First-principles data

Task: estimate the r2SCAN result for amorphous Cu43B30Ni16Zr11 (remark: a learned potential made the glass).
Answer: harmonic specific heat at 500 K 0.464 kJ/(kg K) and harmonic specific heat at 600 K 0.474 kJ/(kg K)

Q: What does r2SCAN+rVV10 give for a-Si0.54Al0.26La0.14B0.06O0.795N0.65 (remark: a learned potential made the glass)?
A: The harmonic specific heat at 100 K is 0.191 kJ/(kg K), the harmonic specific heat at 150 K is 0.313 kJ/(kg K), the harmonic specific heat at 200 K is 0.420 kJ/(kg K), the harmonic specific heat at 250 K is 0.510 kJ/(kg K), the harmonic specific heat at 300 K is 0.585 kJ/(kg K) and the harmonic specific heat at 400 K is 0.694 kJ/(kg K).

Q: What does r2SCAN+rVV10 give for a-Hf0.71Si0.29O0.938N0.708 (remark: a learned potential made the glass)?
A: The harmonic specific heat at 100 K is 0.118 kJ/(kg K), the harmonic specific heat at 150 K is 0.175 kJ/(kg K), the harmonic specific heat at 200 K is 0.223 kJ/(kg K), the harmonic specific heat at 250 K is 0.260 kJ/(kg K), the harmonic specific heat at 300 K is 0.290 kJ/(kg K) and the harmonic specific heat at 400 K is 0.330 kJ/(kg K).

Q: What does r2SCAN+rVV10 give for amorphous 40.8Ta2O5-59.2ZrO2 (mol%) (remark: a learned potential made the glass)?
A: The harmonic specific heat at 500 K is 0.403 kJ/(kg K) and the harmonic specific heat at 600 K is 0.417 kJ/(kg K).

Q: What does r2SCAN+rVV10 give for amorphous Al58Si35Ba7 oxynitride with 40% N (remark: a learned potential made the glass)?
A: The harmonic specific heat at 100 K is 0.202 kJ/(kg K), the harmonic specific heat at 150 K is 0.343 kJ/(kg K), the harmonic specific heat at 200 K is 0.469 kJ/(kg K), the harmonic specific heat at 250 K is 0.574 kJ/(kg K), the harmonic specific heat at 300 K is 0.661 kJ/(kg K) and the harmonic specific heat at 400 K is 0.784 kJ/(kg K).

Task: estimate the r2SCAN result for amorphous Co59Ta20Fe15B6 (remark: a learned potential made the glass).
Answer: harmonic specific heat at 500 K 0.300 kJ/(kg K) and harmonic specific heat at 600 K 0.303 kJ/(kg K)

Q: What does r2SCAN+rVV10 give for amorphous 42SiO2-32HfO2-26GeO2 (mol%) (remark: a learned potential made the glass; the cells have voids)?
A: The harmonic specific heat at 500 K is 0.522 kJ/(kg K) and the harmonic specific heat at 600 K is 0.548 kJ/(kg K).

Q: What does r2SCAN give for Ni80Si20 metallic glass (remark: a learned potential made the glass; some cells are partly ordered)?
A: The harmonic specific heat at 100 K is 0.238 kJ/(kg K), the harmonic specific heat at 150 K is 0.329 kJ/(kg K), the harmonic specific heat at 200 K is 0.380 kJ/(kg K), the harmonic specific heat at 250 K is 0.409 kJ/(kg K), the harmonic specific heat at 300 K is 0.427 kJ/(kg K) and the harmonic specific heat at 400 K is 0.447 kJ/(kg K).

Task: estimate the r2SCAN result for Ni78P14W8 metallic glass (remark: a learned potential made the glass).
Answer: harmonic specific heat at 100 K 0.202 kJ/(kg K), harmonic specific heat at 150 K 0.275 kJ/(kg K), harmonic specific heat at 200 K 0.314 kJ/(kg K), harmonic specific heat at 250 K 0.336 kJ/(kg K), harmonic specific heat at 300 K 0.349 kJ/(kg K) and harmonic specific heat at 400 K 0.364 kJ/(kg K)

Q: What does r2SCAN+rVV10 give for amorphous Ge9As5Sb5Se81 (remark: a learned potential made the glass)?
A: The harmonic specific heat at 500 K is 0.305 kJ/(kg K) and the harmonic specific heat at 600 K is 0.306 kJ/(kg K).

Task: estimate the r2SCAN+rVV10 result for a-Al0.74Si0.18B0.08O0.897N0.462 (remark: a learned potential made the glass).
Answer: harmonic specific heat at 100 K 0.211 kJ/(kg K), harmonic specific heat at 150 K 0.380 kJ/(kg K), harmonic specific heat at 200 K 0.534 kJ/(kg K), harmonic specific heat at 250 K 0.663 kJ/(kg K), harmonic specific heat at 300 K 0.769 kJ/(kg K) and harmonic specific heat at 400 K 0.920 kJ/(kg K)

Q: What does r2SCAN+rVV10 give for amorphous Si37Sb20Te43 (remark: a learned potential made the glass)?
A: The harmonic specific heat at 100 K is 0.178 kJ/(kg K), the harmonic specific heat at 150 K is 0.213 kJ/(kg K), the harmonic specific heat at 200 K is 0.234 kJ/(kg K), the harmonic specific heat at 250 K is 0.247 kJ/(kg K), the harmonic specific heat at 300 K is 0.255 kJ/(kg K) and the harmonic specific heat at 400 K is 0.265 kJ/(kg K).

Task: estimate the r2SCAN+rVV10 result for amorphous 39.9Ta2O5-60.1ZrO2 (mol%) (remark: a learned potential made the glass).
Answer: harmonic specific heat at 100 K 0.142 kJ/(kg K), harmonic specific heat at 150 K 0.213 kJ/(kg K), harmonic specific heat at 200 K 0.268 kJ/(kg K), harmonic specific heat at 250 K 0.310 kJ/(kg K), harmonic specific heat at 300 K 0.341 kJ/(kg K) and harmonic specific heat at 400 K 0.381 kJ/(kg K)

Task: estimate the r2SCAN+rVV10 result for a-B37C31H32 (mass density 2.208 g cm⁻³) (remark: a learned potential made the glass; the glass is under strong stress).
Answer: harmonic specific heat at 500 K 1.78 kJ/(kg K) and harmonic specific heat at 600 K 2.01 kJ/(kg K)

Q: What does r2SCAN+rVV10 give for amorphous Hf71Al16Ta8Zr5 oxide (remark: a learned potential made the glass)?
A: The harmonic specific heat at 500 K is 0.359 kJ/(kg K) and the harmonic specific heat at 600 K is 0.372 kJ/(kg K).

Task: estimate the r2SCAN+rVV10 result for amorphous 53.3HfO2-24.4SrO-11.1Al2O3-11.1BaO (mol%) (remark: a learned potential made the glass).
Answer: harmonic specific heat at 500 K 0.386 kJ/(kg K) and harmonic specific heat at 600 K 0.399 kJ/(kg K)

Q: What does r2SCAN+rVV10 give for amorphous 66.7SiO2-20K2O-13.3P2O5 (mol%) (remark: a learned potential made the glass)?
A: The harmonic specific heat at 500 K is 0.915 kJ/(kg K) and the harmonic specific heat at 600 K is 0.967 kJ/(kg K).

Q: What does r2SCAN+rVV10 give for amorphous 30.5Ga2O3-25.8Ta2O5-43.8HfO2 (mol%) (remark: a learned potential made the glass)?
A: The harmonic specific heat at 500 K is 0.388 kJ/(kg K) and the harmonic specific heat at 600 K is 0.402 kJ/(kg K).

Q: What does r2SCAN give for Ni70Si30 metallic glass (remark: a learned potential made the glass)?
A: The harmonic specific heat at 100 K is 0.240 kJ/(kg K), the harmonic specific heat at 150 K is 0.338 kJ/(kg K), the harmonic specific heat at 200 K is 0.394 kJ/(kg K), the harmonic specific heat at 250 K is 0.428 kJ/(kg K), the harmonic specific heat at 300 K is 0.448 kJ/(kg K) and the harmonic specific heat at 400 K is 0.471 kJ/(kg K).

Task: estimate the r2SCAN+rVV10 result for amorphous Hf67Al27Zr6 oxide (remark: a learned potential made the glass).
Answer: harmonic specific heat at 100 K 0.125 kJ/(kg K), harmonic specific heat at 150 K 0.192 kJ/(kg K), harmonic specific heat at 200 K 0.247 kJ/(kg K), harmonic specific heat at 250 K 0.290 kJ/(kg K), harmonic specific heat at 300 K 0.322 kJ/(kg K) and harmonic specific heat at 400 K 0.363 kJ/(kg K)

Q: What does r2SCAN give for Fe64Si19Zr17 metallic glass (remark: a learned potential made the glass)?
A: The harmonic specific heat at 100 K is 0.231 kJ/(kg K), the harmonic specific heat at 150 K is 0.315 kJ/(kg K), the harmonic specific heat at 200 K is 0.360 kJ/(kg K), the harmonic specific heat at 250 K is 0.386 kJ/(kg K), the harmonic specific heat at 300 K is 0.401 kJ/(kg K) and the harmonic specific heat at 400 K is 0.418 kJ/(kg K).

Task: estimate the r2SCAN+rVV10 result for a-Sb25Ge11Se64 (remark: a learned potential made the glass).
Answer: harmonic specific heat at 100 K 0.205 kJ/(kg K), harmonic specific heat at 150 K 0.239 kJ/(kg K), harmonic specific heat at 200 K 0.255 kJ/(kg K), harmonic specific heat at 250 K 0.263 kJ/(kg K), harmonic specific heat at 300 K 0.268 kJ/(kg K) and harmonic specific heat at 400 K 0.273 kJ/(kg K)

Task: estimate the r2SCAN result for amorphous Zr51Al28Si21 (remark: a learned potential made the glass).
Answer: harmonic specific heat at 500 K 0.401 kJ/(kg K) and harmonic specific heat at 600 K 0.406 kJ/(kg K)

Q: What does r2SCAN+rVV10 give for amorphous 55.5In2O3-26.4Ga2O3-18.2SnO2 (mol%) (remark: a learned potential made the glass)?
A: The harmonic specific heat at 500 K is 0.452 kJ/(kg K) and the harmonic specific heat at 600 K is 0.466 kJ/(kg K).

Q: What does r2SCAN+rVV10 give for amorphous 58.1HfO2-16.3Al2O3-25.6SiO2 (mol%) (remark: a learned potential made the glass)?
A: The harmonic specific heat at 100 K is 0.141 kJ/(kg K), the harmonic specific heat at 150 K is 0.218 kJ/(kg K), the harmonic specific heat at 200 K is 0.281 kJ/(kg K), the harmonic specific heat at 250 K is 0.332 kJ/(kg K), the harmonic specific heat at 300 K is 0.371 kJ/(kg K) and the harmonic specific heat at 400 K is 0.425 kJ/(kg K).

Q: What does r2SCAN+rVV10 give for a-Si0.57Al0.26Zr0.11B0.06O0.826N0.676 (remark: a learned potential made the glass)?
A: The harmonic specific heat at 100 K is 0.199 kJ/(kg K), the harmonic specific heat at 150 K is 0.342 kJ/(kg K), the harmonic specific heat at 200 K is 0.468 kJ/(kg K), the harmonic specific heat at 250 K is 0.575 kJ/(kg K), the harmonic specific heat at 300 K is 0.664 kJ/(kg K) and the harmonic specific heat at 400 K is 0.796 kJ/(kg K).

Q: What does r2SCAN+rVV10 give for a-B0.53Mg0.47O0.568N0.465 (remark: a learned potential made the glass)?
A: The harmonic specific heat at 100 K is 0.302 kJ/(kg K), the harmonic specific heat at 150 K is 0.498 kJ/(kg K), the harmonic specific heat at 200 K is 0.664 kJ/(kg K), the harmonic specific heat at 250 K is 0.801 kJ/(kg K), the harmonic specific heat at 300 K is 0.913 kJ/(kg K) and the harmonic specific heat at 400 K is 1.08 kJ/(kg K).

Q: What does r2SCAN+rVV10 give for amorphous 60.1SnO2-30.6SiO2-9.3In2O3 (mol%) (remark: a learned potential made the glass)?
A: The harmonic specific heat at 500 K is 0.508 kJ/(kg K) and the harmonic specific heat at 600 K is 0.529 kJ/(kg K).

Q: What does r2SCAN+rVV10 give for amorphous 47.1Bi2O3-52.9BaO (mol%) (remark: a learned potential made the glass)?
A: The harmonic specific heat at 500 K is 0.267 kJ/(kg K) and the harmonic specific heat at 600 K is 0.272 kJ/(kg K).

Q: What does r2SCAN+rVV10 give for a-Zr0.73Hf0.27O0.819N0.787 (remark: a learned potential made the glass)?
A: The harmonic specific heat at 100 K is 0.143 kJ/(kg K), the harmonic specific heat at 150 K is 0.219 kJ/(kg K), the harmonic specific heat at 200 K is 0.278 kJ/(kg K), the harmonic specific heat at 250 K is 0.322 kJ/(kg K), the harmonic specific heat at 300 K is 0.354 kJ/(kg K) and the harmonic specific heat at 400 K is 0.395 kJ/(kg K).

Task: estimate the r2SCAN+rVV10 result for a-Si23Se77 (remark: a learned potential made the glass).
Answer: harmonic specific heat at 100 K 0.226 kJ/(kg K), harmonic specific heat at 150 K 0.275 kJ/(kg K), harmonic specific heat at 200 K 0.305 kJ/(kg K), harmonic specific heat at 250 K 0.324 kJ/(kg K), harmonic specific heat at 300 K 0.336 kJ/(kg K) and harmonic specific heat at 400 K 0.350 kJ/(kg K)

Q: What does r2SCAN+rVV10 give for a-As20Ge15Se45Te20 (remark: a learned potential made the glass)?
A: The harmonic specific heat at 500 K is 0.282 kJ/(kg K) and the harmonic specific heat at 600 K is 0.283 kJ/(kg K).